First-principles data

Q: What does hybrid DFT (HSE06) give for S-decorated O vacancy near the interface of amorphous Al2O3 on amorphous InGaZnO4 (0.4 Å into the amorphous Al2O3 from interface 2) (remark: one site in one model; its depth differs with its charge)?
A: The total spin moment in charge state +4 is 0.00 Bohr magnetons, the shortest bond length of the S atom, to O, charge state +4 is 1.603 angstrom and the IAO atomic charge of S for the defect in charge state +4 is 0.96 e.

Task: estimate the hybrid DFT (HSE06) result for missing N atom near the interface of an Al2O3 film on GaN(0001) (0.9 Å into the GaN from interface 2, the N face, (000-1), of GaN against Al2O3, at a site bonded to 1 Al + 3 Ga) (remark: one site in one model).
Answer: total spin moment in charge state +2 1 Bohr magnetons, closest Ga–Ga distance across the vacancy at charge +2 3.42 angstrom and largest Hirshfeld-projected spin on any one atom, an Ga atom, charge state +2 0.18 Bohr magnetons